Computed values

r²SCAN, static, by perturbation theory run on chalcopyrite lithium gallium telluride (space group I-42d) finished: powder d_eff in the static limit = 42.61 pm/V, max. static d_eff (all polarizations parallel) = 58.22 pm/V
r²SCAN, static, by perturbation theory run on P2SeS4 (space group C2) finished: powder d_eff in the static limit = 18.04 pm/V, max. static d_eff (all polarizations parallel) = 27.43 pm/V